formula; symmetry; case; functional; density of states within about 0.4 eV of the Fermi energy [states/eV per atom]
MoW3Ta; #42; -; HSE06 hybrid DFT; 0.345
PdAuIn4; P4/mmm; neutral B interstitial, 24-atom cell; HSE06 hybrid DFT; 0.279
kotulskite (PdTe); P63/mmc; Se substituting for Te, 1 in 16; r2SCAN meta-GGA; 0.498
L12 Cu3Au; #221; In-on-Cu substitution, 1 in 24; DFT (PBEsol); 0.306
Au2Sr2Sb; #12; neutral antisite Sb on the Au sublattice, 30-atom cell; r2SCAN meta-GGA; 0.362
Rh10GeAs4; #12; Ag-on-Rh substitution (site 4 of 5), 1 in 30; r2SCAN meta-GGA; 0.391
AlAg4Mg3; #139; Ca-on-Mg substitution (14-fold site), 1 in 15; r2SCAN meta-GGA; 0.241
HfTiSb; P4/nmm; neutral Hf-on-Sb antisite, 24-atom cell; DFT (PBEsol); 0.804